Relaxed structures from a DFT study of K on In's site in InAl3As4 (P-43m)

They can include metastable forms and reference structures, such as a clean host or a free molecule. Learned potentials proposed many of the starting structures, and made any amorphous part.

A periodic cell (Al18As24In5K, atomic moments summing to 1.1 μB), relaxed in r2SCAN:
48
Lattice="-5.7807 -5.7807 5.7807 -5.7807 5.7807 5.7807 -5.7807 0 -11.5614" pbc="T T T"
As -10.046 -1.531 -7.29
As -7.294 1.437 -7.28
In -5.747 -0.011 -5.802
Al -8.662 2.813 -5.753
Al -8.621 -2.838 -5.748
As -7.251 -1.461 -4.25
As -10.093 1.495 -4.254
As -9.818 -4.032 -3.96
Al -5.799 -2.904 -2.866
Al -2.955 -0.056 -2.915
Al -14.41 -0.044 -2.925
Al -8.704 -0.001 -2.881
Al -11.649 2.915 -2.928
Al -5.812 2.883 -2.883
Al -11.618 -2.863 -2.814
As -7.293 -4.276 -1.454
As -4.276 -1.558 -1.487
As -10.085 -1.474 -1.457
As -13.099 1.491 -1.487
As -7.311 1.497 -1.503
As -10.077 4.219 -1.5
K -16.958 0.353 -0.324
In -5.78 -0.015 -0.055
Al -8.692 -2.879 0.022
In -11.589 0.022 0.034
Al -8.691 2.865 0.014
As -10.087 -4.271 1.499
As -13.09 -1.517 1.506
As -7.304 -1.463 1.49
As -4.297 1.437 1.494
As -10.076 1.499 1.532
As -7.299 4.256 1.504
Al -2.848 -0.09 2.832
Al -5.796 -2.849 2.852
Al -8.698 -0.006 2.921
Al -5.832 2.808 2.862
Al -14.434 -0.055 2.967
As -4.067 3.981 4.043
As -7.563 -4.063 4.056
As -10.117 -1.49 4.291
As -7.319 1.486 4.306
In -5.748 -0.002 5.743
Al -8.752 -2.87 5.82
In -11.574 0.015 5.825
Al -8.631 2.915 5.862
As -7.247 -1.519 7.237
As -7.194 4.349 7.188
As -10.058 1.491 7.321

A periodic cell (Al18As24In5K, charge -1, atomic moments summing to 0.5 μB), relaxed in r2SCAN:
48
Lattice="-5.7807 -5.7807 5.7807 -5.7807 5.7807 5.7807 -5.7807 0 -11.5614" pbc="T T T"
Al -8.601 -0.1 -8.678
As -7.265 1.483 -7.308
As -10.028 -1.529 -7.243
As -10.026 4.231 -7.245
In -11.532 -0.01 -5.769
In -5.779 -0.027 -5.842
Al -8.658 2.868 -5.808
Al -8.643 -2.937 -5.702
As -13.016 -1.528 -4.274
As -7.23 -1.495 -4.265
As -10.023 1.485 -4.264
As -9.977 -4.279 -4.205
As -13.008 4.202 -4.228
Al -2.955 -0.058 -2.987
Al -11.476 -2.93 -2.888
Al -8.645 -0.012 -2.894
Al -11.554 2.848 -2.866
Al -14.432 -0.095 -2.822
As -7.27 -4.256 -1.485
As -10.05 -1.472 -1.489
As -4.217 -1.539 -1.473
As -13.05 1.47 -1.467
As -7.263 1.517 -1.522
As -10.012 4.244 -1.497
In -5.722 0.043 -0.065
Al -8.659 -2.856 -0.019
In -11.556 -0.004 0.034
Al -8.64 2.883 0.014
As -10.085 -4.261 1.442
As -7.258 -1.422 1.442
As -13.066 -1.512 1.507
As -10.037 1.51 1.516
As -4.217 1.458 1.498
As -7.232 4.241 1.525
Al -5.71 -2.792 2.796
Al -11.561 -2.868 2.871
Al -14.435 0.012 2.903
Al -8.642 0.03 2.902
Al -11.529 2.893 2.91
Al -5.672 2.869 2.934
As -7.733 -3.822 3.792
As -10.111 -1.425 4.272
As -7.248 1.5 4.292
K -6.123 -5.388 5.484
Al -8.751 -2.785 5.808
In -11.591 0.052 5.822
Al -8.597 2.865 5.872
As -10.025 1.456 7.325

A periodic cell (Al36As48In11K, charge -2), relaxed in r2SCAN:
96
Lattice="5.7807 11.5614 5.7807 5.7807 5.7807 -11.5614 -5.7807 11.5614 -5.7807" pbc="T T T"
As 1.506 15.839 -13.073
Al 2.835 8.74 -11.575
In -0.06 11.638 -11.57
Al 2.883 14.458 -11.563
In 0.001 17.359 -11.585
Al 2.896 20.253 -11.566
As -1.496 15.845 -10.065
As 4.284 15.834 -10.064
As 1.514 18.859 -10.058
As 4.278 21.642 -10.06
As 4.291 10.05 -10.046
As 1.511 13.075 -10.046
Al 5.855 8.659 -8.675
Al 2.897 11.555 -8.67
Al -0.007 14.444 -8.665
Al 5.794 14.461 -8.661
Al 2.899 17.341 -8.679
Al 5.797 20.255 -8.684
Al 2.878 23.132 -8.666
Al 5.744 26.032 -8.686
As 4.272 7.297 -7.318
As 1.501 10.064 -7.278
As 7.284 10.096 -7.263
As -1.534 13.078 -7.292
As 4.266 13.083 -7.29
As 1.502 15.842 -7.296
As 7.303 15.837 -7.272
As 4.281 18.864 -7.309
As 1.5 21.625 -7.273
As 7.214 21.705 -7.264
As 4.228 24.67 -7.295
K 11.22 17.727 -6.111
In -0.007 5.86 -5.847
Al 2.898 8.662 -5.789
In -0.021 11.579 -5.782
In 5.774 11.585 -5.766
Al 2.89 14.466 -5.779
In 0.017 17.366 -5.79
In 5.802 17.37 -5.79
Al 2.91 20.241 -5.78
Al -2.892 14.439 -5.709
Al 8.703 14.474 -5.71
As 1.515 7.295 -4.273
As -1.51 10.059 -4.279
As 4.269 10.06 -4.281
As 1.507 13.079 -4.269
As 7.267 13.073 -4.265
As 4.293 15.846 -4.287
As -1.479 15.877 -4.282
As 7.325 18.839 -4.263
As 1.52 18.855 -4.297
As 4.305 21.627 -4.296
As -4.221 13.108 -4.223
As 10.061 15.805 -4.244
Al -0.006 2.959 -2.949
Al 2.892 5.775 -2.887
Al -0.001 8.678 -2.899
Al 5.785 8.684 -2.893
Al -2.913 11.594 -2.915
Al 2.885 11.56 -2.885
Al -0.003 14.473 -2.887
Al 5.785 14.461 -2.875
Al 8.705 17.261 -2.901
Al -2.871 17.355 -2.874
Al 2.899 17.352 -2.907
Al 5.796 20.236 -2.915
Al 0.072 20.257 -2.863
Al 2.882 23.043 -2.86
As 4.266 18.893 -1.557
As 1.52 4.269 -1.492
As -1.513 7.29 -1.516
As 4.274 7.301 -1.519
As 1.501 10.055 -1.5
As -1.529 13.088 -1.532
As 4.256 13.084 -1.505
As 7.269 15.848 -1.48
As 1.508 15.86 -1.507
As -1.507 18.888 -1.51
As 1.532 21.594 -1.503
In -0.05 11.58 -0.052
In -0.004 5.778 -0.007
Al 2.902 8.679 0.009
In 5.776 11.589 0.014
Al 2.884 14.476 0.014
Al 8.648 14.456 0.011
In 0.002 17.384 -0.003
Al 2.874 20.256 -0.041
As 1.441 13.055 1.436
As 4.304 15.926 1.431
As 1.51 7.287 1.507
As 4.293 10.056 1.514
As 7.302 13.058 1.538
As 1.515 18.871 1.51
Al 2.838 11.576 2.832
Al 2.878 17.339 2.875
As 3.769 13.585 3.762

A periodic cell (Al36As48In11K, atomic moments summing to 1.1 μB), relaxed in r2SCAN:
96
Lattice="5.7807 11.5614 5.7807 5.7807 5.7807 -11.5614 -5.7807 11.5614 -5.7807" pbc="T T T"
As 1.878 19.148 -15.45
Al 2.97 17.247 -14.367
Al 2.909 23.142 -14.428
As 4.265 13.059 -13.072
As 4.276 24.659 -13.063
As 1.483 15.807 -13.05
As 4.302 18.857 -13.036
In -0.04 11.61 -11.565
In 5.777 11.568 -11.561
Al 2.882 14.43 -11.553
In 0.001 17.344 -11.556
In 5.78 17.308 -11.558
Al 2.893 20.234 -11.538
As 4.29 10.026 -10.069
As -1.5 15.813 -10.062
As 4.273 15.817 -10.054
As 4.275 21.631 -10.057
As 7.28 24.653 -10.058
As 1.517 13.044 -10.041
As 7.288 13.053 -10.049
As 1.511 18.84 -10.049
Al 2.885 11.523 -8.659
Al 0.001 14.427 -8.668
Al 5.775 14.431 -8.664
Al 8.591 17.242 -8.749
Al 2.887 17.32 -8.671
Al -0.002 20.22 -8.67
Al 5.762 20.232 -8.678
Al 2.874 23.114 -8.66
Al 8.65 23.14 -8.689
Al 5.723 26.047 -8.719
Al 5.764 8.721 -8.562
As 9.681 19.141 -7.655
As 4.252 7.261 -7.292
As 1.495 10.032 -7.274
As -1.521 13.042 -7.299
As 4.262 13.05 -7.293
As 1.5 15.819 -7.286
As 7.269 15.806 -7.264
As 4.264 18.843 -7.303
As 1.496 21.602 -7.277
As 7.237 21.664 -7.298
As 4.25 24.646 -7.308
As 7.293 10.108 -7.228
In 0.004 5.825 -5.822
Al 2.887 8.648 -5.77
In 0 11.563 -5.774
Al 2.888 14.438 -5.78
Al -2.786 14.504 -5.78
In 5.774 17.347 -5.788
In 0.049 17.384 -5.794
Al 2.903 20.23 -5.778
Al 8.567 20.281 -5.763
In 5.768 11.606 -5.728
Al 8.718 14.486 -5.72
As 1.514 7.263 -4.255
As -1.494 10.025 -4.294
As 4.274 10.042 -4.277
As 1.509 13.061 -4.266
As 7.296 13.086 -4.253
As 4.282 15.82 -4.285
As -1.447 15.893 -4.262
As 10.105 15.888 -4.324
As 7.296 18.816 -4.257
As 1.528 18.859 -4.268
As 4.3 21.614 -4.296
Al 2.897 5.741 -2.888
Al 0.003 8.652 -2.891
Al 2.887 11.54 -2.89
Al 5.781 14.449 -2.876
Al 0.021 14.454 -2.881
Al 8.7 17.245 -2.916
Al 2.902 17.331 -2.903
Al 5.777 20.218 -2.9
Al 2.866 23.02 -2.86
Al 0.056 20.256 -2.849
As 1.489 4.242 -1.482
As 4.265 7.271 -1.516
As 1.507 10.036 -1.503
As 4.257 13.062 -1.513
As 1.506 15.849 -1.502
As 7.27 15.83 -1.484
As 4.257 18.86 -1.526
As 1.466 21.644 -1.469
Al 2.844 20.258 -0.054
K 0.028 0.687 -0.019
Al 2.894 8.648 0
In 5.773 11.566 -0.004
Al 8.657 14.434 0.001
Al 2.885 14.452 -0.015
In -0.002 17.366 -0.001
As 4.295 10.025 1.49
As 7.302 13.032 1.523
As 1.48 13.07 1.48
As 4.264 15.884 1.459
Al 5.794 14.501 2.791

A periodic cell (Al36As48In11K, charge +2, atomic moments summing to 1 μB), relaxed in r2SCAN:
96
Lattice="5.7807 11.5614 5.7807 5.7807 5.7807 -11.5614 -5.7807 11.5614 -5.7807" pbc="T T T"
As 1.381 18.722 -15.89
Al 2.933 11.532 -14.389
Al -0.006 14.501 -14.393
Al 2.833 17.399 -14.434
As 4.268 18.869 -13.07
As 4.297 13.069 -13.041
As 1.523 15.845 -13.032
In 0.054 11.663 -11.674
Al 2.898 20.234 -11.552
Al 2.849 8.738 -11.459
In 5.8 11.564 -11.538
Al 2.91 14.457 -11.542
In 0.002 17.346 -11.549
As 1.523 13.062 -10.064
As 4.312 15.828 -10.063
As 1.52 18.841 -10.051
As 4.301 21.618 -10.057
As 4.31 10.064 -10.021
As -1.509 15.839 -10.045
As 7.237 24.551 -9.918
Al 0.044 8.747 -8.76
Al -2.666 11.471 -8.757
Al 2.923 5.811 -8.651
Al 5.819 8.622 -8.69
Al 2.907 11.563 -8.669
Al -0.007 14.414 -8.69
Al 5.802 14.438 -8.675
Al 2.894 17.304 -8.7
Al 0.008 20.224 -8.694
Al 5.807 20.218 -8.698
Al 2.903 23.123 -8.694
As 9.788 19.132 -7.496
As 4.296 18.821 -7.355
As 4.287 7.304 -7.267
As 7.296 10.039 -7.286
As 1.508 10.065 -7.293
As -1.511 13.039 -7.275
As 4.282 13.077 -7.295
As 1.515 15.777 -7.331
As 7.307 15.831 -7.291
As 1.512 21.619 -7.322
As 7.303 21.6 -7.294
As 4.207 24.686 -7.298
In -0.079 17.229 -5.908
Al 2.918 20.206 -5.883
Al 2.915 8.701 -5.79
In 0.026 11.567 -5.773
In 5.801 11.573 -5.808
Al 2.893 14.433 -5.785
Al 8.725 14.475 -5.795
In 5.791 17.351 -5.817
Al 2.855 2.905 -5.722
In 0.023 5.833 -5.723
Al -2.971 14.357 -5.746
Al -2.816 8.623 -5.362
As 1.515 18.711 -4.491
As 4.385 21.619 -4.474
As 1.516 7.348 -4.26
As 4.302 10.074 -4.287
As 1.528 13.058 -4.26
As 7.321 13.087 -4.296
As -1.534 15.781 -4.306
As 4.31 15.825 -4.31
As 7.283 18.822 -4.26
As 10.064 15.854 -4.225
As -1.41 10.128 -4.13
Al 2.836 17.28 -3.006
Al 0.114 19.994 -2.999
Al 0.039 2.957 -2.931
Al 2.882 5.769 -2.887
Al 2.917 11.549 -2.885
Al -0.008 14.435 -2.909
Al 5.792 14.446 -2.912
Al -2.876 17.301 -2.895
Al 0.059 8.689 -2.786
As 2.208 20.918 -1.76
As 4.024 19.088 -1.709
As 1.512 4.272 -1.485
As 4.253 7.302 -1.533
As 4.311 13.06 -1.514
As 1.504 15.836 -1.537
As 7.254 15.878 -1.518
As -1.464 18.832 -1.519
As 1.582 10.065 -1.438
K 0.146 22.797 -0.844
Al 2.901 14.446 -0.053
In -0.014 11.561 -0.031
In 5.816 11.553 -0.012
In 0.025 17.328 -0.005
Al 2.954 8.662 0.063
As 1.543 7.277 1.526
As 1.519 13.069 1.45
As 4.259 15.868 1.453
As 4.401 10.042 1.576
As 7.308 12.985 1.583
Al 2.858 11.529 2.836

A periodic cell (Al36As48In11K, charge -1, atomic moments summing to 0.5 μB), relaxed in r2SCAN:
96
Lattice="5.7807 11.5614 5.7807 5.7807 5.7807 -11.5614 -5.7807 11.5614 -5.7807" pbc="T T T"
As 1.799 19.222 -15.458
Al 2.919 17.357 -14.372
As 4.241 13.06 -13.081
As 1.469 15.828 -13.084
As 4.237 24.627 -13.068
As 4.318 18.853 -13.013
In 5.761 11.555 -11.567
Al 2.861 14.45 -11.574
In -0.018 17.353 -11.581
Al 2.877 20.241 -11.557
In 5.815 17.344 -11.521
As 4.239 10.052 -10.077
As 1.486 13.065 -10.061
As 7.273 13.054 -10.062
As -1.529 15.834 -10.078
As 4.27 15.821 -10.075
As 1.496 18.843 -10.062
As 4.273 21.62 -10.062
As 7.261 24.641 -10.055
Al 8.65 11.549 -8.662
Al 2.868 11.55 -8.685
Al -0.041 14.432 -8.69
Al 5.777 14.449 -8.671
Al 2.882 17.319 -8.693
Al 5.787 20.221 -8.69
Al 2.878 23.113 -8.67
Al 5.683 26.046 -8.72
Al 5.714 8.735 -8.605
Al 8.713 17.371 -8.614
As 4.222 7.273 -7.302
As 1.478 10.054 -7.29
As -1.567 13.057 -7.292
As 4.252 13.064 -7.305
As 1.494 15.799 -7.325
As 7.288 15.821 -7.293
As 4.268 18.832 -7.319
As 1.489 21.6 -7.296
As 7.307 21.586 -7.312
As 4.26 24.617 -7.291
As 7.244 10.104 -7.227
As 10.101 18.78 -7.235
In 0.02 17.346 -5.853
In 5.822 23.122 -5.85
Al 2.862 8.661 -5.786
K -5.063 11.568 -5.757
In -0.027 11.567 -5.792
Al 2.877 14.438 -5.793
Al -2.866 14.529 -5.759
In 5.791 17.338 -5.797
Al 2.899 20.22 -5.807
Al 8.705 20.166 -5.843
In 5.757 11.616 -5.734
Al 8.692 14.491 -5.729
As 4.338 21.609 -4.353
As 1.48 7.291 -4.271
As -1.55 10.066 -4.298
As 4.254 10.05 -4.287
As 1.489 13.062 -4.28
As 7.287 13.081 -4.254
As 4.275 15.821 -4.299
As -1.454 15.897 -4.285
As 10.089 15.884 -4.347
As 1.514 18.805 -4.336
As 7.302 18.832 -4.286
Al -0.061 20.148 -2.98
Al 2.921 23.08 -2.985
Al 2.857 5.762 -2.899
Al -0.041 8.67 -2.901
Al 5.76 8.663 -2.904
Al 2.867 11.543 -2.896
Al 5.769 14.442 -2.885
Al -0.003 14.454 -2.89
Al 2.892 17.319 -2.913
Al 8.693 17.263 -2.949
Al 5.792 20.21 -2.922
As 1.754 21.267 -1.858
As 1.471 4.256 -1.516
As 4.241 7.284 -1.532
As 1.474 10.046 -1.516
As 4.246 13.057 -1.517
As 1.503 15.836 -1.511
As 7.288 15.812 -1.518
As 4.323 18.793 -1.533
Al 2.867 8.664 -0.012
In 5.77 11.554 -0.009
Al 2.882 14.445 0.005
Al 8.649 14.423 -0.008
In 5.806 17.302 -0.008
In -0.009 17.352 -0.016
Al 2.919 20.147 -0.033
As 4.246 10.057 1.482
As 1.534 13.054 1.526
As 7.261 13.06 1.514
As 4.274 15.837 1.489
Al 5.69 14.398 2.923
Al 2.872 17.325 2.863

A periodic cell (Al36As48In11K, charge +1, atomic moments summing to 1.6 μB), relaxed in r2SCAN:
96
Lattice="5.7807 11.5614 5.7807 5.7807 5.7807 -11.5614 -5.7807 11.5614 -5.7807" pbc="T T T"
As 1.761 19.103 -15.506
Al 2.939 17.276 -14.363
As 4.261 13.063 -13.067
As 1.481 15.812 -13.049
As 4.293 18.855 -13.035
As 4.252 24.625 -13.048
In 0.003 11.614 -11.6
In 5.771 11.572 -11.556
In -0.004 17.345 -11.554
In 5.778 17.315 -11.551
In 5.778 23.121 -11.559
Al 2.815 8.708 -11.503
Al 2.877 14.436 -11.55
Al 2.885 20.227 -11.534
As 4.277 10.055 -10.053
As -1.511 15.821 -10.055
As 4.272 15.815 -10.056
As 1.506 13.052 -10.037
As 7.282 13.056 -10.044
As 1.506 18.835 -10.043
As 4.274 21.621 -10.049
As 7.271 24.619 -10.033
Al 0.013 8.654 -8.668
Al 2.882 11.541 -8.653
Al 8.659 11.558 -8.651
Al -0.012 14.433 -8.672
Al 5.77 14.433 -8.66
Al 2.888 17.317 -8.674
Al 8.592 17.263 -8.711
Al -0.003 20.223 -8.674
Al 5.767 20.219 -8.676
Al 2.879 23.118 -8.667
Al 8.668 23.118 -8.667
Al 5.731 26.065 -8.723
Al 5.724 8.717 -8.574
As 9.754 19.083 -7.535
As 4.242 7.263 -7.28
As 1.501 10.037 -7.274
As -1.532 13.046 -7.275
As 4.261 13.056 -7.285
As 1.505 15.804 -7.296
As 7.268 15.803 -7.259
As 4.266 18.835 -7.299
As 1.498 21.607 -7.284
As 7.266 21.621 -7.295
As 4.26 24.646 -7.314
As 7.279 10.082 -7.235
K -5.372 11.933 -6.152
In 0.061 5.778 -5.809
Al 2.889 8.657 -5.764
In 0.01 11.555 -5.775
Al 2.886 14.432 -5.775
Al -2.825 14.51 -5.762
In 0.015 17.337 -5.828
In 5.772 17.341 -5.782
Al 2.891 20.22 -5.8
Al 2.891 26.001 -5.782
Al -2.834 8.577 -5.732
In 5.776 11.603 -5.739
Al 8.727 14.505 -5.722
As 10.168 15.939 -4.381
As 1.511 7.276 -4.253
As -1.494 10.047 -4.275
As 4.279 10.051 -4.275
As 1.506 13.055 -4.263
As 7.308 13.089 -4.264
As 4.285 15.812 -4.285
As 1.525 18.808 -4.307
As 7.287 18.817 -4.252
As 4.327 21.595 -4.331
As -1.462 15.873 -4.25
Al 2.958 23.093 -2.959
Al 2.892 5.756 -2.884
Al 0.002 8.654 -2.876
Al 2.89 11.54 -2.886
Al 0.016 14.44 -2.875
Al 5.788 14.442 -2.882
Al 2.899 17.303 -2.9
Al 8.732 17.278 -2.945
Al -0.051 20.136 -2.949
As 1.756 21.288 -1.761
As 1.493 4.255 -1.483
As 4.262 7.282 -1.514
As 1.504 10.044 -1.498
As 4.266 13.061 -1.512
As 1.505 15.835 -1.495
As 7.314 15.821 -1.524
As 4.301 18.805 -1.523
Al 2.877 8.647 0
In 5.774 11.556 -0.012
Al 2.892 14.441 -0.007
As 4.276 10.043 1.49
As 7.284 13.042 1.519
As 1.493 13.064 1.489
As 4.275 15.869 1.466
Al 5.788 14.504 2.829

A periodic cell (Al36As48In11K, charge -2), relaxed in r2SCAN:
96
Lattice="5.7807 11.5614 5.7807 5.7807 5.7807 -11.5614 -5.7807 11.5614 -5.7807" pbc="T T T"
As 1.626 18.958 -15.68
Al 2.882 17.356 -14.439
Al 2.9 23.116 -14.426
As 4.265 13.056 -13.061
As 1.497 15.82 -13.062
As 4.271 18.848 -13.059
As 4.27 24.647 -13.066
In 5.775 11.542 -11.554
Al 2.879 14.443 -11.552
In -0.006 17.34 -11.569
In 5.755 17.349 -11.576
Al 2.891 20.234 -11.554
In 5.782 23.147 -11.557
As 4.285 15.817 -10.055
As 7.248 18.823 -10.091
As 4.28 21.622 -10.051
As 4.28 10.035 -10.038
As 1.507 13.055 -10.039
As 7.285 13.054 -10.044
As -1.504 15.825 -10.049
As 1.509 18.838 -10.046
As 7.293 24.634 -10.038
Al 2.892 11.539 -8.662
Al -0.016 14.419 -8.657
Al 2.897 17.319 -8.672
Al 8.639 17.349 -8.694
Al 0 20.225 -8.663
Al 5.795 20.232 -8.675
Al 2.882 23.115 -8.657
Al 8.661 23.104 -8.674
Al 5.732 26.015 -8.678
Al 5.828 8.666 -8.641
Al 5.788 14.442 -8.648
As 9.719 19.169 -7.604
As 4.261 7.28 -7.298
As 1.498 10.049 -7.265
As -1.544 13.056 -7.279
As 4.262 13.062 -7.277
As 1.503 15.812 -7.296
As 7.298 15.82 -7.268
As 4.279 18.841 -7.3
As 1.498 21.609 -7.269
As 7.241 21.66 -7.269
As 4.24 24.637 -7.276
As 7.273 10.089 -7.237
In 0.006 5.808 -5.811
Al 2.889 8.646 -5.771
In -0.025 11.56 -5.77
Al 2.888 14.446 -5.768
In 0.026 17.34 -5.795
In 5.801 17.348 -5.78
Al 2.91 20.224 -5.776
Al 8.631 20.258 -5.791
In 5.754 23.158 -5.797
In 5.769 11.576 -5.74
Al -2.884 14.442 -5.698
Al 8.691 14.454 -5.711
As 1.509 7.276 -4.252
As -1.517 10.042 -4.266
As 4.263 10.043 -4.266
As 1.504 13.059 -4.26
As 4.291 15.828 -4.276
As -1.468 15.871 -4.27
As 1.525 18.821 -4.305
As 7.315 18.826 -4.253
As 4.324 21.605 -4.303
As 7.266 13.059 -4.247
As 10.027 15.779 -4.226
Al 2.883 5.753 -2.87
Al -0.007 8.664 -2.883
Al 2.88 11.542 -2.872
Al 5.784 14.447 -2.861
Al -0.002 14.454 -2.876
Al 2.9 17.332 -2.893
Al 8.693 17.255 -2.891
Al 0.058 20.211 -2.885
Al 5.794 20.214 -2.897
Al 2.899 23.022 -2.877
As 1.609 21.479 -1.584
As 1.507 4.244 -1.483
As 4.271 7.279 -1.508
As 1.498 10.037 -1.483
As 4.259 13.062 -1.495
As 1.507 15.841 -1.494
As 7.278 15.821 -1.465
As 4.291 18.842 -1.528
Al 2.901 8.661 0.02
In 5.779 11.567 0.025
Al 8.651 14.426 0.027
Al 2.886 14.453 0.021
Al 2.895 20.211 -0.028
As 4.289 10.04 1.523
As 4.29 15.889 1.458
As 7.294 13.041 1.554
Al 5.748 14.483 2.859
K 5.694 11.801 5.568

A periodic cell (Al36As48In11K, charge -2), relaxed in r2SCAN:
96
Lattice="5.7807 11.5614 5.7807 5.7807 5.7807 -11.5614 -5.7807 11.5614 -5.7807" pbc="T T T"
As 1.508 15.833 -13.103
Al 2.886 14.449 -11.589
In 0 17.34 -11.598
Al 2.896 20.24 -11.574
K 5.612 5.827 -11.242
As 4.285 10.03 -10.085
As 1.521 13.062 -10.069
As -1.499 15.832 -10.079
As 4.279 15.818 -10.075
As 1.511 18.839 -10.073
As 4.279 21.624 -10.065
Al 5.848 8.69 -8.68
Al 2.902 11.536 -8.702
Al 0.003 14.435 -8.691
Al 5.787 14.439 -8.678
Al 2.9 17.326 -8.691
Al 0.002 20.221 -8.684
Al 5.787 20.234 -8.684
Al 2.881 23.113 -8.668
Al 8.645 23.116 -8.689
Al 5.747 25.961 -8.651
As 4.279 7.279 -7.34
As 1.507 10.048 -7.304
As 7.274 10.099 -7.252
As -1.515 13.065 -7.321
As 4.263 13.055 -7.306
As 1.509 15.827 -7.31
As 7.295 15.823 -7.305
As 4.279 18.84 -7.307
As 1.498 21.603 -7.285
As 7.251 21.645 -7.287
As 4.267 24.582 -7.244
Al 8.679 20.224 -5.866
Al 2.883 8.634 -5.813
In 5.73 11.547 -5.755
In -0.012 11.562 -5.804
Al 2.892 14.443 -5.796
Al 8.626 14.395 -5.768
Al -2.849 14.477 -5.781
In 5.8 17.335 -5.794
In 0.046 17.373 -5.803
Al 2.914 20.229 -5.786
In 5.765 23.107 -5.754
As 1.502 7.277 -4.285
As -1.512 10.048 -4.302
As 4.239 10.014 -4.284
As 7.227 13.021 -4.268
As 1.508 13.058 -4.287
As 4.283 15.825 -4.292
As -1.451 15.882 -4.309
As 7.323 18.833 -4.295
As 1.534 18.851 -4.293
As 4.3 21.592 -4.273
As -4.043 13.271 -4.119
As 9.775 15.526 -4.024
Al 2.888 5.764 -2.906
Al -0.006 8.67 -2.914
Al 2.877 11.538 -2.895
Al -2.86 11.593 -2.9
Al 5.778 14.445 -2.877
Al 0.001 14.458 -2.904
Al -2.872 17.332 -2.894
Al 2.901 17.333 -2.907
Al 8.627 17.268 -2.866
Al 5.8 20.198 -2.913
Al 0.058 20.255 -2.883
Al 2.869 23.055 -2.88
As 1.51 4.263 -1.528
As -1.513 7.28 -1.532
As 4.275 7.28 -1.528
As 1.494 10.041 -1.506
As -1.479 13.069 -1.493
As 4.255 13.055 -1.513
As 1.504 15.843 -1.514
As 4.28 18.844 -1.531
As -1.505 18.864 -1.53
As 1.498 21.622 -1.521
As 7.222 15.841 -1.442
Al 2.865 20.258 -0.079
In 0.002 5.769 -0.023
Al 2.9 8.663 -0.005
In 0.004 11.565 -0.001
In 5.779 11.562 0.007
Al 2.878 14.449 -0.001
Al 8.655 14.433 -0.003
In -0.003 17.365 -0.01
In 5.727 17.36 0.015
As 1.511 7.272 1.494
As 4.278 10.043 1.5
As 1.491 13.057 1.488
As 7.295 13.055 1.515
As 4.254 15.853 1.491
As 1.513 18.867 1.489
Al 2.901 11.586 2.876
Al 5.75 14.447 2.866
As 4.189 13.161 4.134

A periodic cell (Al18As24In5K, charge -2), relaxed in r2SCAN:
48
Lattice="-5.7807 -5.7807 5.7807 -5.7807 5.7807 5.7807 -5.7807 0 -11.5614" pbc="T T T"
As -7.263 1.466 -7.323
K -11.539 -5.693 -5.771
In -5.747 0.007 -5.837
Al -8.664 2.851 -5.839
Al -8.65 -2.865 -5.741
As -7.23 -1.454 -4.289
As -10.06 1.504 -4.282
As -13.173 4.122 -4.168
As -9.872 -4.086 -4.086
Al -11.531 -2.864 -2.876
Al -5.781 -2.876 -2.878
Al -14.449 -0.064 -2.877
Al -8.675 0.004 -2.903
Al -2.902 0.04 -2.917
Al -11.612 2.848 -2.874
As -7.262 -4.266 -1.459
As -4.243 -1.523 -1.517
As -10.073 -1.448 -1.465
As -13.08 1.465 -1.455
As -7.284 1.514 -1.525
As -10.044 4.247 -1.527
In -5.757 0.003 -0.067
Al -8.67 -2.855 -0.002
Al -8.672 2.888 -0.002
In -11.582 0.005 0.056
As -4.263 1.465 1.448
As -10.077 -4.262 1.46
As -13.1 -1.518 1.506
As -7.269 -1.444 1.457
As -10.06 1.514 1.521
As -7.296 4.252 1.516
Al -11.568 -2.875 2.871
Al -5.815 -2.867 2.87
Al -2.893 -0.064 2.869
Al -14.437 0.04 2.914
Al -8.667 0.004 2.897
Al -5.736 2.847 2.864
As -7.448 -4.11 4.099
As -4.169 4.116 4.152
As -10.104 -1.464 4.277
As -4.287 -1.51 4.287
As -7.282 1.502 4.277
Al -8.685 -2.872 5.732
In -11.583 0.003 5.826
In -5.776 -0.011 5.774
Al -8.68 2.851 5.831
As -7.27 -1.505 7.261
As -10.078 1.467 7.318
